Computed values

formula	symmetry	case	functional	remark	result	measured
MgGa2N2	#166	anion: N	r2SCAN	-	ΔE_hydrolysis (to NH3) -2.74 eV per H₂O	-
Mg2TaN3	#15	-	r2SCAN	-	incompressibility 159 GPa	-
CsTbHgSe3	#63	-	HSE06	4f levels left out	calculated Eg (direct) 2.33 eV; calculated Eg^SOC 2.23 eV	-
alpha-cristobalite SiO2 (1 1 0) surface	#92	-	r2SCAN	-	surface energy 2.0 J/m^2	SiO2 (phase not stated): mean surface energy = 0.307 J/m² (silica)
ordered Sr0.25Ca0.75Lu2O4	#26	-	r2SCAN	-	mean atomic volume 13 A^3/atom	-
SrAl2Te4	#97	-	r2SCAN+rVV10	-	density 4.69 g/cc; signed distance to the hull of all other phases (positive above) 13 meV per atom; cohesive energy 3.76 eV per atom	-
CsLiBa2TiNb2O10	P4/nmm	-	r2SCAN	-	mean atomic volume 14 A^3/atom	-
Be2PN3	#36	-	r2SCAN+rVV10	-	ΔHf -1.2 eV per atom	-
AlZr3Si2Se3	P21/m	-	r2SCAN	-	density 5.77 g/cc; signed distance to the hull of all other phases (positive above) 37 meV per atom; cohesive energy 5.31 eV per atom; DOS at EF 0.20 per eV per atom	-
Cd3Zn6Al2S11	#157	-	r2SCAN+rVV10	-	ΔHf -1.0 eV per atom	-
CoSe (10-10) surface	#160	slab: large	r2SCAN	-	DFT-r2SCAN COOH adsorption energy -0.88 eV; DFT-r2SCAN HCOO adsorption energy -1.99 eV; E_ads(COOH) − E_ads(HCOO) (r2SCAN) 1.110 eV	-
Zn8Hf12N9	#143	no spin	r2SCAN	-	ΔHf -1.2 eV per atom	-
α-Sr2VO4	#139	-	SCAN	-	density 5.31 g/cc; DOS at EF 0.24 per eV per atom	-
LaZn2Ga4 (1 1 0) surface	#115	-	PBEsol	-	surface energy 0.6 J/m^2	-
ordered Cd0.5Zn0.5S	#10	-	r2SCAN+rVV10	-	density 4.45 g/cc; cohesive energy 3.10 eV per atom	-
V2Al3C	#194	-	r2SCAN+rVV10	-	incompressibility 141 GPa	-